Computed values

- Na2BiPuS4 (space group P2/m, no. 10): r2SCAN shifted to the HSE06 gap computed absorption threshold measured from the band-gap energy 0.55 eV, energy at which direct absorption first reaches 10 per micrometre 3.82 eV, α_dir(589 nm) 0.00 per μm, photovoltaic efficiency limit of a 0.5 μm film from direct optical transitions 7.3 %
- ordered Mg0.5Cd0.5S (space group Pmn21, no. 31): r²SCAN conduction-band effective mass 0.24 mₑ